Computed values

| formula | symmetry | system | theory | remark | result |
|---|---|---|---|---|---|
| SnHfGe2O8 | C2 | H_i (q = 0), 24-atom cell, from the pure elements | GGA-PBE | doubtful: it includes the strain energy of another functional's geometry | E_form 1.74 eV |
| Al2CO | P-6m2 | (11-20) surface, 3.4 Å film | HSE06@PBE | - | CBM depth below vacuum 2.95 eV |
| WMoSe2Te2 | P3m1 | neutral Te-on-Se antisite (site 1 of 4), 48-atom cell | HSE06@PBE | - | calculated largest energy gap near the Fermi level 0.714 eV; calculated energy separation between the highest filled and lowest empty states 0.714 eV |
| ZnMgTe2(11-20) surface | R3m | 6.6 Å film | GGA-PBE | - | CBM depth below vacuum 3.22 eV |